isolated slab of 6 cation layers cleaved from bulk rutile TiO$_{2}$ (P42/mnm) along the (110) plane, 2×1 cell, bare, doped with 2 Gd for Ti and 1 O vacancy per 38 Å² cell, dopants in the middle layers by r2SCAN+rVV10 (remark: not checked against measurements) => ⟨ECoN⟩ of Gd 6.85, mean gadolinium bond length ⟨d⟩ 2.330 Å, avg. Gd partial charge (Bader) 2.12 e, smallest gadolinium–gadolinium spacing 3.99 Å, d$_{min}$(Gd–V_O) 1.38 Å, mean change of the bond vectors well away from the dopants 0.02 Å